Calculated properties

| Compound | Space group | Method | Remark | E<sub>mix</sub> (ref. LaRu<sub>2</sub>Si<sub>2</sub>N and LaRu<sub>2</sub>Ge<sub>2</sub>N, both I4/mmm) [meV per atom] |
|---|---|---|---|---|
| Ru<sub>2</sub>LaSiGeN | #107 | hybrid DFT (HSE06) | doubtful: the cell and its end members may not have kept one structure | -0.809 |